DFT results

With PET-OMat-S (machine-learned potential), we obtain for SrZn3Ga (I4mm) a bulk modulus of 46 GPa.

Calculations on Sc4Ag4Al3Ga (Imm2) with DFT (PBEsol) yield a bulk modulus of 93 GPa.

With DFT (PBEsol), we obtain for Hf2TaIrO8 (Cmm2) a bulk modulus of 242 GPa.

With DFT (PBEsol), we obtain for MgHgZn3S3Te2 (Cm) a bulk modulus of 57 GPa.

Calculations on La2TiNbGe2 (P-4m2) with HSE06 hybrid DFT yield a bulk modulus of 53 GPa.

Calculations on HfPd2Mg (P6_3/mmc) with PET-MAD-S 1.6 (machine-learned potential) yield a bulk modulus of 118 GPa.

Calculations on BaSrHfPtO6 (Cm) with DFT (PBEsol) yield a bulk modulus of 179 GPa.

With PET-OMAD-S (machine-learned potential), we obtain for Ti5AlC2 (P-6m2) a bulk modulus of 127 GPa.

Calculations on Ti2ZnSn (I4/mmm) with HSE06 hybrid DFT yield a bulk modulus of 118 GPa.

Calculations on Sc3Te2S2 (C2/m) with r2SCAN meta-GGA yield a bulk modulus of 60 GPa.

With MACE-MPA-0 (machine-learned potential), we obtain for Hf3NiIr2Cu3Al3 (Imm2) a bulk modulus of 169 GPa.

Calculations on K4PdPtS4 (Cm) with PET-OMat-S (machine-learned potential) yield a bulk modulus of 33 GPa.

With PBEsol+U, we obtain for BaSnV2O8 (P-3m1) a bulk modulus of 72 GPa.

With PET-OMat-S (machine-learned potential), we obtain for MgZn3Sn4As8 (P1) a bulk modulus of 49 GPa.

With MACE-MPA-0 (machine-learned potential), we obtain for Li2HgSnSeTe3 (Cm) a bulk modulus of 23 GPa.

Calculations on In2PAs (P2_1/m) with PET-OMAD-S (machine-learned potential) yield a bulk modulus of 52 GPa.